Computed values

Calculations on the etch step (*O)3SiBr + H2O(g) → (*O)2SiBr(OH) + *OH (H2O breaking the Si-O back bond) on (101)-oriented α-cristobalite SiO2 with 4.9 single surface silanol groups per square nanometer (in-plane cell area of 1.63 nm²) with transition-state theory on rev-vdW-DF2//r²SCAN+rVV10 (remark: r2SCAN+rVV10 missed its lab check on barriers; a lower path may exist) yield a log10 of the rate of crossing the barrier in s⁻¹ (from the gas at 1 Torr, per free site, 25 °C) of -18.2, a log10 of the rate of crossing the barrier in s⁻¹ (from the gas at 1 Torr, per free site, 250 °C) of -9.7, a log10 of the rate of crossing the barrier in s⁻¹ (from the gas at 1 Torr, per free site, 600 °C) of -5.0, a log10 of the rate constant of crossing the barrier in s⁻¹ (from the adsorbed state, 25 °C) of -16.8, a log10 of the rate constant of crossing the barrier in s⁻¹ (from the adsorbed state, 250 °C) of -4.6 and a log10 of the rate constant of crossing the barrier in s⁻¹ (from the adsorbed state, 600 °C) of 1.9.